Simulation summary

Within DFT (r2SCAN), La2Ni3Zn (space group Fmmm) is found to have a 44 component of the elastic stiffness tensor in Voigt notation of 7.0 GPa, a 55 component of the elastic stiffness tensor in Voigt notation of 11.4 GPa and a 66 component of the elastic stiffness tensor in Voigt notation of 12.3 GPa.
Mn5As4 (space group I4/m) was studied in DFT (r2SCAN), where its density of states at the Fermi level equals 0.52 per eV per atom.